Computed values

When amorphous La-Ba-Hf-O (cation ratio La:Ba:Hf = 76:18:6) is calculated with r2SCAN with HSE06's shift (remark: a learned potential made the glass), the theoretical Tauc gap is 4.78 eV and the refractive index at 633 nm is 2.046.
We ran r2SCAN+rVV10 on amorphous IZO (In:Zn = 85:15) (remark: a learned potential made the glass) and found that its density is 6.680 g/cm³, its E is 99.7 GPa, its average cation coordination number is 5.31, its average bond distance is 2.135 Å and its energy of formation is -1.74 eV per atom.
When amorphous zinc aluminum oxide (Zn₀.₆₅Al₀.₃₅O₁.₁₇₅) is calculated with r2SCAN with HSE06's shift (remark: a learned potential made the glass), the refractive index at 633 nm is 1.826.
We ran DFT (r2SCAN) on amorphous SiAlON (28.2 at.% Si, 10.4 at.% Al, 39.9 at.% O and 21.5 at.% N) (remark: a learned potential made the glass) and found that its dielectric constant κ (static) is 6.70.
When amorphous Ni-Si (35 at.% Si, balance Ni) is calculated with DFT (r2SCAN) (remark: a learned potential made the glass), the density is 7.244 g/cm³, the average coordination number is 11.9, the average bond distance is 2.480 Å and the energy of formation is -0.420 eV per atom.
When amorphous Ge-Te-Se-Ga (35 at.% Te, 20 at.% Se and 9 at.% Ga, balance Ge) is calculated with r2SCAN with HSE06's shift (remark: a learned potential made the glass), the refractive index at 1550 nm is 3.892.
We ran hybrid DFT (HSE06) on amorphous Ge25S75 (remark: a learned potential made the glass) and found that its theoretical bandgap energy with band tails omitted is 3.12 eV.
When amorphous SiAlZrON (23.4 at.% Si, 14.4 at.% Al, 3.3 at.% Zr, 26.5 at.% O and 32.4 at.% N) is calculated with r2SCAN with HSE06's shift (remark: a learned potential made the glass), the theoretical Tauc gap is 4.43 eV and the refractive index at 633 nm is 1.921.